Calculated properties

Task: estimate the harmonic phonons (r2SCAN+U, with PBEsol+U's Born charges) result for LiNd3CuHfS4O28Te4 (space group P1).
Answer: minimum Γ-point optical phonon frequency using r2SCAN with a Hubbard U correction (imaginary modes negative) 62 cm^-1, r2SCAN+U wavenumber of the highest optical mode at Γ excluding the non-analytical term 1214 cm^-1, lowest vibrational frequency among modes that double the unit cell (r2SCAN with Hubbard U, negative for an unstable mode) 30 cm^-1, r2SCAN+U most negative phonon frequency (0 if no imaginary modes) 0 cm^-1, highest r2SCAN+U phonon frequency 1263 cm^-1 and average phonon frequency (r2SCAN+U) 426 cm^-1

Task: estimate the r2SCAN+U, harmonic result for WLi4O5 (space group P-1).
Answer: minimum Γ-point optical phonon frequency using r2SCAN with a Hubbard U correction (imaginary modes negative) 71 cm^-1, r2SCAN+U wavenumber of the highest optical mode at Γ excluding the non-analytical term 841 cm^-1, lowest vibrational frequency among modes that double the unit cell (r2SCAN with Hubbard U, negative for an unstable mode) 44 cm^-1, r2SCAN+U most negative phonon frequency (0 if no imaginary modes) 0 cm^-1, highest r2SCAN+U phonon frequency 860 cm^-1 and average phonon frequency (r2SCAN+U) 390 cm^-1